Task: estimate the r²SCAN result for an O atom (bonded to 2 In, 1 Ga and 1 Zn; 3.99 Å from the defect) at interstitial H (charge -1; as a hydroxyl; nearest metals Zn at 2.2 Å, Zn at 2.4 Å, In at 2.8 Å, Ga at 2.9 Å and Zn at 3.1 Å) in amorphous InGaZnO4 (remark: not checked against measurements; a learned potential made the glass; metals trap two of the electrons, and in HSE06 such forms are almost never as stable as charge +1; includes a lasting rearrangement of the glass; without the cell's charged background, about 0.2 eV higher per unit of positive charge; with the core hole its sign may differ).
Answer: initial-state contribution to the O 1s binding energy shift from the average over O atoms in the defect-free film -0.30 eV and initial-state O 1s core-level binding energy shift relative to the same atom in the defect-free structure -0.63 eV